Simulation summary

amorphous In-Zn-O with In:Zn = 1:2, Zn atom (bonded to 4 O at 1.92 to 2.07 Å) (the higher in coupling of 2 such), defect-free, quenched sample 4 / r²SCAN with semicore states (remark: such values missed their lab check; a learned potential made the glass; the sign means little, as η is near 1) / ⁶⁷Zn C_Q 22.9 MHz
cubic AlSb (aluminum antimonide) in F4̄3m, in tension along [111], other stresses relaxed / DFT (PBEsol) (remark: not checked against measurements) / engineering strain corresponding to the ideal tensile strength 17.5 %